DFT results

When an O atom (bonded to 2 In and 1 Zn; to 2 In, 1 Ga and 1 Zn without the defect; 2.57 Å from the defect) at an O vacancy holding one H (charge +1; as H on metal; the missing O was bonded to 1 In, 1 Ga and 2 Zn; nearest metals Ga at 1.9 Å, Zn at 2.3 Å, Zn at 2.4 Å, In at 2.5 Å and Zn at 3.2 Å) in amorphous InGaZnO4 is calculated with r²SCAN (remark: such values missed their lab check; a learned potential made the glass), the C_Q (e²qQ/h) of ¹⁷O is 3.62 MHz and the quadrupolar asymmetry parameter ηQ is 0.49.